DFT results

Calculations on an O atom (bonded to 1 H at 0.97 Å and 2 In at 2.09 to 2.18 Å; bonded to the added H; 2.7 Å into the amorphous In2O3 from the interface) at interstitial H (charge +1; 2.1 Å into the amorphous In2O3 from the interface) in a stack of amorphous HfO2 on an amorphous In2O3 substrate with HSE06 (remark: one small model of the interface) yield an oxygen partial atomic charge (IAO scheme, ground state) of -0.76 e.
Calculations on an O atom (bonded to 3 Zr at 2.03 to 2.35 Å; 3.6 Å from the defect's centre; 1.7 Å into the amorphous ZrO2 from the interface) at interstitial H (charge -1; 4.0 Å into the amorphous ZrO2 from the interface) in a stack of amorphous ZrO2 on an amorphous Al2O3 substrate with HSE06 (remark: one small model of the interface; includes a wider rearrangement of the stack) yield an oxygen partial atomic charge (IAO scheme, ground state) of -0.80 e.